r²SCAN gives tetragonal Sc4LaSr2Sb4S3 (No. 139) an incompressibility of 64 GPa.

r²SCAN gives hexagonal ScLaGe (No. 189) an incompressibility of 66 GPa.

r²SCAN gives monoclinic Ga2In6Ag2As7Te3 (No. 5) an incompressibility of 54 GPa.

r²SCAN gives cubic RaH2 (No. 225) an incompressibility of 26 GPa.

r2SCAN+rVV10 gives tetragonal InZn2LiTe4 (No. 121) an incompressibility of 39 GPa.

r²SCAN gives tetragonal Ru2CsAs2 (No. 139) an incompressibility of 43 GPa.

r2SCAN+U+rVV10 predicts that triclinic Cr2CuNa2O8 (No. 2) has an incompressibility of 40 GPa.

r²SCAN predicts that Y2ScS4 (I4/mmm) has an incompressibility of 82 GPa.

r²SCAN gives orthorhombic InTlAgCa (No. 62) an incompressibility of 50 GPa.

r²SCAN predicts that Ni2Pt2H (R-3m) has an incompressibility of 225 GPa.

r²SCAN predicts that orthorhombic TaCd2N3 (No. 36) has an incompressibility of 132 GPa.

r²SCAN predicts that monoclinic W6GdLa3O24 (No. 5) has an incompressibility of 68 GPa.

r²SCAN predicts that triclinic Na7Be8MnSiO32As7 (No. 1) has an incompressibility of 71 GPa.

r2SCAN+rVV10 gives tetragonal Be4HgTe5 (No. 119) an incompressibility of 57 GPa.

r²SCAN predicts that orthorhombic NbNaS6 (No. 63) has an incompressibility of 19 GPa.

r²SCAN gives triclinic Y6Lu5PbO18 (No. 1) an incompressibility of 141 GPa.

GGA-PBEsol predicts that hexagonal Co3Mo2Si (No. 194) has an incompressibility of 291 GPa.

r²SCAN predicts that EuAl35ON35 (P3m1) has an incompressibility of 203 GPa.

r2SCAN+rVV10 predicts that monoclinic Ag2S5 (No. 5) has an incompressibility of 42 GPa.

r²SCAN gives orthorhombic ThBe4N4 (No. 65) an incompressibility of 186 GPa.

r²SCAN gives monoclinic Sn22GdSbO48 (No. 8) an incompressibility of 202 GPa.

r2SCAN+rVV10 gives hexagonal GaMnLa3Se7 (No. 173) an incompressibility of 54 GPa.

r2SCAN+rVV10 predicts that trigonal CaSiTeO6 (No. 149) has an incompressibility of 134 GPa.

r²SCAN gives MgZnSnO4 (P4122) an incompressibility of 156 GPa.

r2SCAN+rVV10 gives rhombohedral SnGe3Se8O24 (No. 148) an incompressibility of 61 GPa.

r²SCAN gives orthorhombic Ti5C4N (No. 63) an incompressibility of 272 GPa.

r²SCAN predicts that tetragonal MgKP (No. 129) has an incompressibility of 33 GPa.

r²SCAN gives cubic ZrYAs2 (No. 227) an incompressibility of 103 GPa.

GGA-PBEsol gives orthorhombic Zr5CTe3 (No. 62) an incompressibility of 55 GPa.

r²SCAN predicts that cubic CoFe2Ge (No. 216) has an incompressibility of 180 GPa.

r²SCAN predicts that triclinic Cs3KLi2P2O8 (No. 1) has an incompressibility of 49 GPa.

r²SCAN predicts that orthorhombic MoMn3CoN5 (No. 36) has an incompressibility of 214 GPa.